Calculated properties

compound, space group, system, method, remark, result
VN, P-6m2, "bismuth diffusion via vacancies, on V's site, paired with a vacancy of V", PBEsol on r2SCAN geometries, not checked against measurements; a structure wasn't relaxed in its final electronic state, "vacancy–solute binding energy, positive for attraction 1.14 eV"
pristine Mo(110), -, "C atom (bonded to 2 H and 2 C; one of 2 alike) of intact adsorbed BuSH, coverage 0.89 per nm²", PBEsol ΔSCF on r2SCAN+rVV10 geometries, "not checked against measurements; at best metastable, as a reacted form is lower; the hole is probably overscreened in this small cell; a charge-transfer final state, so the main line may lie higher", "core-level C 1s binding-energy shift (relative to C bonded to 2 H and 2 C in gaseous BuSH, the lower in binding energy of 2 such, after adding the adsorbate-free surface's work function) -0.87 eV"
amorphous In-Zn oxide (In:Zn = 1:3), -, "In atom (bonded to 6 O at 2.13 to 2.44 Å), defect-free, quenched sample 6", LAK on r2SCAN geometries, "such values missed their lab check, which had only other elements; a learned potential made the glass", indium-115 quadrupolar coupling C_Q 272 MHz
SiC, F-43m, "interstitial F at the C core of the 30° Shockley partial, Burgers vector 1/6⟨112⟩, line along ⟨110⟩, glide plane (111), core structure: glide set, with its core atoms paired along the line, one defect per 12.3 Å of line", r2SCAN, -, "shortest bond length of F at the dislocation core in the -1 charge state 1.92 Å; Löwdin charge on F at the dislocation core in charge state -1 -0.50 e; distance r from the core center, most stable site, charge state -1 0.2 Å; ΔV/V (Voronoi) of its most favorable site in the clean core (q = -1) 3.7 %"
rutile TiO2, P42/mnm, "Hg on Ti's site, net spin 0 μB at charge +2 and 1 μB at charge +1", HSE06, one charge is never the lowest (negative U); depends on the cell's size; such energies were too low in their lab check, "photon energy of vertical emission on electron capture at charge +2, if radiative 1.43 eV"
ceria (CeO2), Fm-3m, interstitial Cr, G₀W₀@r2SCAN + r2SCAN relaxation energies, a lower state may be missing; less sure for a partly filled d or f shell; r2SCAN misplaces the host's 4f levels; an unsure finite-size correction; a charge may not be stable; the host's gap may be too narrow; not converged with the cell's size; not checked against measurements, trap level E_t − E_v (6+/5+) 0.16 eV
zinc blende GaN co-doped with 25% Be and 25% Sn on the cation sites, -, "stress-free, one quasi-random Ga24Be12Sn12N48 cell", r2SCAN+rVV10, -, effective coordination number of N 3.8; average length of bonds to N 1.931 Å
"hydroxylated monoclinic HfO2(-111) slab carrying 2.3 terminal OH groups, 2.3 bridging OH groups and 2.3 H2O molecules per square nanometer of surface", -, "Zn atom (in C2H5Zn; bonded to C, and to 3 O of the surface) of the adsorbed product of the step O-H* + ZnEt2 → O-ZnEt* + C2H6, coverage 0.76 per nm²", r2SCAN+rVV10, the product may have lower forms, d(Zn–C) 1.96 Å; distance from Zn to the nearest surface O atom 1.96 Å; max. Zn-O bond length (adsorbate-substrate) 2.27 Å; height above the topmost non-hydrogen atom of the adsorbate-free surface 0.4 Å